DFT results

formula & symmetry & system & functional & theoretical E$_{g}$ (direct) [eV] & experiment \\
\hline
brookite (titania) & - & +3.6% shear strain between [010] and [001] & WC & 2.296 & unstrained TiO2 (brookite, Pbca): band gap = 3.2 eV (direct) \\
orthorhombic sodium tantalum oxide & Pnma, orthorhombic & - & HSE06@PBE & 4.090 & band gap = 4.1 eV (orthorhombic, direct) \\